DFT results

With TASK, we obtain for a regular As-As bond with added 2 F near the interface of Al2O3 on As-terminated In0.5Ga0.5As(001) (1.2 Å into the In0.5Ga0.5As from interface 2, the lower As-terminated (001) face of In0.5Ga0.5As against Al2O3) (remark: one site in one model; the passivant doesn't stay bonded at the defect; includes a wider rearrangement of the stack; the same calculation in HSE06 missed its lab check) a transition level above valence band of In0.5Ga0.5As (-1/-2) of 0.19 eV.